First-principles data

formula  space group  case  theory  remark  result
ZrRuC  P$\bar{6}$2m  -  WC  doubtful: it includes the strain energy of another functional's geometry  heat of formation -0.35 eV/atom
Tl$_2$ZrF$_6$  P$\bar{3}$m1  at 5 GPa  SOGGA  -  calculated bandgap 4.48 eV
W2MoC3  Cm  -  r²SCAN  -  intrinsic resistivity at 300 K 11.1 μΩ cm
Zr4AuAg  P4/mmm  -  MACE-MPA-0 (machine-learned potential)  -  heat of formation -0.26 eV/atom